| compound | system | functional | remark | ¹⁷O quadrupole coupling constant (C_Q) [MHz] |
|---|---|---|---|---|
| low-density amorphous InGaZnO4 (5.24 g/cm³) | O atom (bonded to 3 In and 1 Zn; 2.97 Å from the defect) at an O vacancy holding one H (charge -1; as H on metal; the missing O was bonded to 1 In, 1 Ga and 1 Zn; nearest metals In at 1.5 Å, Ga at 1.7 Å, Zn at 1.9 Å, Zn at 3.4 Å and Zn at 3.4 Å) | HSE06 on r²SCAN geometries | such values missed their lab check; a learned potential made the glass; metals trap two of the electrons, and in HSE06 such forms are almost never as stable as charge +1 | 2.66 |